Calculated properties

- Cu (No. 225), (111) cleavage through a layer of substitutional In on Cu sites, Γ_In = 9.04 nm⁻² (1 per 2 primitive 2D cells), cell charge q = 0, cleaved between atomic planes spaced by 2.06 Å: PBEsol on rescaled r2SCAN geometries (remark: not checked against measurements) change in unrelaxed cleavage energy per In atom with respect to the pristine crystal -0.90 eV, peak cohesive stress in unrelaxed cleavage, approximated by the stress at r2SCAN's peak-stress opening 14.6 GPa, relative change in peak traction compared with the pure crystal, estimated at the r2SCAN peak opening -38.0 %